{"formula": "amorphous InGaZnO4", "case": "H atom (neighbours Zn at 1.75 Å (which has 3 O), In at 2.13 Å (5 O); nearest O at 2.59 and 2.70 Å; H at 1.91 Å) at an O vacancy holding two H (charge +1; as two H on metals; the missing O was bonded to 3 In and 1 Zn; nearest metals Zn at 1.7 Å, In at 2.3 Å, In at 2.3 Å, In at 2.5 Å and Zn at 3.0 Å)", "xc": "HSE06 on r2SCAN geometries", "remark": "a learned potential made the glass; the structure isn't a minimum in HSE06; this form is never the stable one in HSE06", "site-projected s spin magnetisation (PAW sphere) [electrons]": 0.144}